formula	symmetry	method	result
In2Si2S3O3	P1	optB88-vdW	orientationally averaged effective hole mass (harmonic average) 1.072 m_e
rhombohedral CdScSbTe	#160	LDA	computed direct gap E$_{g}$,dir 1.356 eV
Lu2N	R-3m	HSE	volume per atom 18.8 Å³ per atom
Ra4Sr2Se5S	C2/m	HSE12	computed energy gap 3.31 eV
barium monoferrite (BaFe$_{2}$S$_{4}$)	#87	r²SCAN	maximum atom-resolved spin moment 3.243 μ_B
trigonal CaInGeH	#156	GGA-PBEsol	bulk elastic modulus 47 GPa
tetragonal VGeP	#107	RPA@r2SCAN	E$_{f}$ -0.30 eV per atom
InZnGa6	P4/mmm	PET-OMat-S (machine-learned potential)	wavenumber of the lowest-lying optical phonon at the Brillouin zone centre (negative if imaginary) 11.36 cm^-1